First-principles data

[r2SCAN, against HSE06's band edges] AgHg2BS4 (space group Pmn2_1), Ni-for-B substitution (NiB): donor ionization energy = 1.19 eV, acceptor ionization energy ΔEA from the valence band edge = 0.93 eV, depth of the deepest CTL from the closest band edge = 0.71 eV
[r2SCAN, against HSE06's band edges] 2H-ZnS, Fe interstitial (Fe_i): donor ionization energy = 0.33 eV, depth of the deepest CTL from the closest band edge = 1.11 eV
[a hydrogen-like model (on r2SCAN's band mass)] CuHg2AlSe4 (space group I-4), interstitial Cu (Cu_i) (remark: a hydrogen-like estimate): donor ionization energy = 0.00 eV, depth of the deepest CTL from the closest band edge = 0.00 eV
[a hydrogen-like model (on r2SCAN+rVV10's band mass)] Cd2SnGeAs4 (space group I-4), Li interstitial (Li_i) (remark: a hydrogen-like estimate): donor ionization energy = 0.00 eV, depth of the deepest CTL from the closest band edge = 0.00 eV
[r2SCAN, against HSE06's band edges] zircon-type ScPO4, Co interstitial (Co_i): donor ionization energy = 1.47 eV, acceptor ionization energy ΔEA from the valence band edge = 5.49 eV, depth of the deepest CTL from the closest band edge = 2.87 eV
[r2SCAN, against HSE06's band edges] orthorhombic ZnTa2O6, As interstitial (As_i): donor ionization energy = 1.08 eV, acceptor ionization energy ΔEA from the valence band edge = 3.57 eV, depth of the deepest CTL from the closest band edge = 2.06 eV
[r2SCAN, against HSE06's band edges] GeSiO4 (space group P3121), interstitial Cu: donor ionization energy = 1.74 eV, acceptor ionization energy ΔEA from the valence band edge = 4.77 eV, depth of the deepest CTL from the closest band edge = 1.74 eV
[a hydrogen-like model (on r2SCAN's band mass)] Cu2HgGeSeS3 (space group Cm), Mo-for-Cu substitution (MoCu) (remark: a hydrogen-like estimate): donor ionization energy = 0.01 eV